the (100) BaOSb$_{2}$Sr$_{3}$ surface (space group I4mm, tetragonal) (slab thickness = 7.4 Å) was studied in DFT-PBEsol, where its E$_{vac}$ − E$_{F}$ equals 3.01 eV. Within HISS, a (010)-oriented film of Cu$_{5}$Sb (≈8-Å-thick layer) is found to have a computed E$_{gap}$ of 0.00 eV. Nb-site Ag (Ag$_{\mathrm{Nb}}$) in cubic Laves phase Cr$_{2}$Nb (sublattice concentration 1/8) was studied in rev-vdW-DF2 (remark: doubtful: it includes the strain energy of another functional's geometry), where its energy of substitution equals 1.44 eV. Within DFT-r2SCAN, the (100) surface of CaRu2GeAs (space group I4mm) (6.3 Å film) is found to have a mean nearest-neighbor separation of 2.550 Å, an extent of the slab's atomic coordinates along the surface normal of 4.328 Å and a minimum nearest-neighbour distance of 2.351 Å.